Computed values

Calculations on trigonal Cd3ZnSe4 in P3m1 with rev-vdW-DF2 yield an energy of formation of -0.60 eV per atom.
With r²SCAN, we obtain for monoclinic TiMo3N4 in C2/m an energy of formation of -0.82 eV per atom.
Calculations on monoclinic Au3CuSn4 in P2/m with LAK (remark: doubtful: it includes the strain energy of another functional's geometry) yield an energy of formation of 0.07 eV per atom.
With PW91, we obtain for Ca3HfCAs2 in P-6m2 (remark: doubtful: it includes the strain energy of another functional's geometry) an energy of formation of -0.53 eV per atom.
Calculations on Zn2Ge2N3Cl3 in R3 with PET-OMAD-S (machine-learned potential) yield an energy of formation of -0.34 eV per atom.
With MACE-MPA-0 (machine-learned potential), we obtain for tetragonal LiScNb2O6 in P4/mmm an energy of formation of -2.46 eV per atom.
Calculations on monoclinic Hg3Cd4SeTe6 in Cm with PET-MAD-S 1.6 (machine-learned potential) yield an energy of formation of -0.44 eV per atom.
With PBE, we obtain for c-BP an energy of formation of -0.43 eV per atom. Experiment gives it a formation enthalpy of -27.6 kcal/mol (cubic, 298 K).
With PBEsol, we obtain for trigonal In3PAs2 in P3m1 an energy of formation of -0.19 eV per atom.
With LDA, we obtain for tetragonal Sc4CuAgAl2 in P4/mmm an energy of formation of -0.36 eV per atom.
Calculations on monoclinic InGa2As3 in Pm (ordering with Pm symmetry, 50% of pairs unlike) with PBEsol yield an energy of formation of -0.25 eV per atom.
Calculations on orthorhombic Ca2GeO4 in Pbam with BLYP (remark: doubtful: it includes the strain energy of another functional's geometry) yield an energy of formation of -2.53 eV per atom.
With revPBE, we obtain for hexagonal NiFe in P-6m2 (remark: doubtful: it includes the strain energy of another functional's geometry) an energy of formation of 0.03 eV per atom.
Calculations on TiNb4VN6 in Pmm2 with r²SCAN yield an energy of formation of -1.29 eV per atom.
Calculations on SiCO4 in P4/nbm with PBEsol (remark: doubtful: it includes the strain energy of another functional's geometry) yield an energy of formation of -1.12 eV per atom.
Calculations on a two-dimensional (2D) nanosheet of NbMoS4 with PET-OMAD-S (machine-learned potential) yield an energy of formation of -1.05 eV per atom.